First-principles data

| compound | symmetry | system | functional | electronic density of states near the Fermi level (within about 0.4 eV) [states/eV per atom] |
|---|---|---|---|---|
| Sc3Ni7B2 | C2/m, monoclinic | neutral scandium vacancy defect (Vac_Sc) (16-fold site), calculated in a cell of 36 atoms | r2SCAN meta-GGA | 0.504 |